Pb3Sn2Se2Te3(11-20) surface (space group R3m, No. 160), thickness t = 4.4 Å | DFT (PBEsol) | surface energy γ 0.3 J m⁻²
strontium metavanadate(010) surface (space group C2/m, No. 12), thickness t = 7.3 Å | DFT (r2SCAN) | surface energy γ 0.6 J m⁻²